Cd3FeO4 (space group #69); PBE (remark: not the ground state; doubtful: the cell and its end members may not have kept one structure); enthalpy of mixing ΔH_mix from the P42/mmc end members FeO and CdO -41.24 meV atom⁻¹
CdFeO2 (space group #98); PET-OMat-S (machine-learned potential) (remark: doubtful: the cell and its end members may not have kept one structure); enthalpy of mixing ΔH_mix from the P42/mmc end members FeO and CdO -17.09 meV atom⁻¹